Calculated properties

Formula	Symmetry	Case	Theory	Result
ullmannite-type PdSbS	P213	-	r2SCAN	formation enthalpy -0.4 eV/atom
AgCuCdSiTe4	I-4	holes	HSE06 with spin–orbit coupling	maximum power factor per unit relaxation time (PF/τ) at 300 K 5.3 ×10¹⁰ W/(m K² s); maximum power factor per unit relaxation time (PF/τ) at 600 K 18 ×10¹⁰ W/(m K² s); maximum power factor per unit relaxation time (PF/τ) at 900 K 37 ×10¹⁰ W/(m K² s)
Y6UO12	R-3	T = 300 K	r2SCAN	Λ_median of heat-carrying phonons 46 nm; κ-weighted median phonon speed 3.2 km/s; median heat-carrier lifetime 12 ps
AgAuF4	I4/mcm	-	r2SCAN	percent expansion of the a axis for 1% volume expansion 0.42; percentage change in lattice constant c for a volume change of 1% 0.16